Within r2SCAN, ScZr$_2$Zn$_2$ intermetallic (space group Cmcm, orthorhombic) is found to have a ρλ along the worst axis of 46.2 ×10⁻¹⁶ Ω m².
Within r2SCAN, CuGa5O8 (space group F-43m) is found to have a copper 3d density of states at the Fermi energy per eV per copper atom of 2.41, a gallium 4s density of states at the Fermi energy per eV per gallium atom of 0.006, a gallium 4p density of states at the Fermi energy per eV per gallium atom of 0.008 and an oxygen 2p density of states at the Fermi energy per eV per oxygen atom of 0.052.
ZnIn$_2$Te$_2$Se$_2$ (space group C2, monoclinic) was studied in r2SCAN+rVV10 shifted to the HSE06 gap, where its n$_∞$ equals 2.79, its optical permittivity ε$_{opt}$ equals 7.81, its n at 589 nm equals 3.22, its long-wavelength refractive-index anisotropy equals 0.142, its refractive-index anisotropy at 589 nm equals 0.198 and its direct absorption onset at α = 1 μm⁻¹ equals 1.72 eV.
Within r2SCAN, Hf4ZnC2Sb (space group P-6m2) is found to have an interband part of Im ε(ω) at a photon energy of 3 eV of 9.3 and an interband part of Im ε(ω) at a photon energy of 5 eV of 9.5.
Within r2SCAN, CaLa$_2$Pt intermetallic (space group R3m, rhombohedral) is found to have a N(E$_F$) including spin-orbit coupling of 0.68 per eV per atom and a cohesive energy per atom with spin-orbit coupling (SOC) of 4.33 eV atom⁻¹.
Cr2NiRh9 (space group P4/mmm) was studied in r2SCAN, where its Ni quadrupolar coupling constant C$_Q$ (absolute value) equals 1.82 MHz and its highest nuclear quadrupole resonance frequency of nickel equals 0.912 MHz.
K3NaTh2O6 (space group C2/c) was studied in r2SCAN shifted to the HSE06 gap, where its refractive index along c* at a wavelength of 589 nm equals 1.77, its refractive index at 589 nm for light polarized along a equals 1.83 and its refractive index n$_b$ at 589 nm equals 1.83.
EuBi$_2$O$_4$I (space group P4/mmm, tetragonal) was studied in r2SCAN, where its Bi 6p PDOS per atom integrated over occupied states equals 1.5, its centroid of the occupied Bi 6p PDOS (E$_{VBM}$ = 0) equals -3.66 eV, its O 2p PDOS per atom integrated over occupied states equals 4.9, its centroid of the occupied O 2p PDOS (E$_{VBM}$ = 0) equals -2.59 eV, its I 5p PDOS per atom integrated over occupied states equals 5.5 and its centroid of the occupied I 5p PDOS (E$_{VBM}$ = 0) equals -1.42 eV.
Ni$_3$CuAl$_4$ intermetallic (space group P4/mmm, tetragonal) was studied in r2SCAN, where its wavelength of the dip in R(λ) equals 670 nm and its reflectivity at the dip wavelength equals 36 %.
the scandium titanium tantalum nitride Sc$_3$Ti$_2$TaN$_6$ (space group C2/m, monoclinic) was studied in r2SCAN, where its unscreened intraband plasma energy equals 5.72 eV, its lowest principal unscreened plasma frequency equals 5.31 eV, its lowest bulk plasmon energy equals 13.96 eV, its quasi-static Q$_{LSPR}$ (−ε$_1$/ε$_2$) at 633 nm equals 1.6, its solar absorptance α$_s$ (opaque) equals 35 % and its daylight transmittance of a 10 nm film equals 70 %.
AgAu$_6$Ga intermetallic (space group P4/mmm, tetragonal) was studied in r2SCAN, where its Ga 4p PDOS per atom integrated over occupied states equals 2.4 and its Ga 4p-band center vs. E$_F$ (occupied states) equals -4.44 eV.
Within r2SCAN, BaCuGa intermetallic (space group P2$_1$3, cubic) is found to have an elastic stiffness constant C$_{11}$ of 68.8 GPa, an elastic stiffness constant C$_{12}$ of 34.1 GPa and an elastic stiffness constant C$_{44}$ of 21.7 GPa.